With DFT (r2SCAN), we obtain for neutral Sn_As in AuSnAs [P1] (36-atom cell) an average outward displacement of the defect's nearest neighbors of 0.134 angstrom and a largest atomic shift in the host crystal of 0.187 angstrom. Calculations on Pd2Ge [P31m] with DFT (LDA) yield a near-Fermi-level density of states (DOS, window half-width ≈ 0.4 eV) of 0.255 states/eV per atom. Calculations on the (11-20) surface of ScVB4 [P6/mmm] (9.1 Å film) with DFT (r2SCAN) yield a work function of 4.6 eV. With HISS, we obtain for the (010) face of Rb2AgCl7 [C2/m] (10.3 Å film) a valence band maximum below the vacuum level of 8.3 eV. Calculations on Ge_P (site 4 of 5) in In4Al2NP5 [Pm] (1 in 10) with DFT (r2SCAN) yield a lattice constant a of 6.849 angstrom, a length of lattice vector b of 3.956 angstrom, a unit cell dimension c of 9.852 angstrom, an average of the 4 shortest interatomic distances from the doping site of 2.538 angstrom and a relative change in volume per atom of 0.876 %. Calculations on a neutral Ni-on-Ag antisite in Ni3AgCu4 [Pmm2] (32-atom cell) with r2SCAN+rVV10 yield a near-Fermi-level density of states (DOS, window half-width ≈ 0.4 eV) of 0.803 states/eV per atom, a spin polarization ratio near the Fermi energy of -51.88 %, a cell spin magnetic moment of 5.731 μB and a largest atomic spin magnetic moment of 0.588 μB. With HLE16, we obtain for the (10-10) face of ScAl5N6 [P31m] (9.6 Å film) a valence band maximum below the vacuum level of 6.9 eV. With vdW-DF2, we obtain for the (10-11) face of Pd2Ni3 [R-3m] (9.0 Å film) a near-Fermi-level density of states (DOS, window half-width ≈ 0.2 eV) of 1.615 states/eV per atom, a spin polarization ratio near the Fermi energy of -59.35 % and a largest atomic spin magnetic moment of 0.746 μB.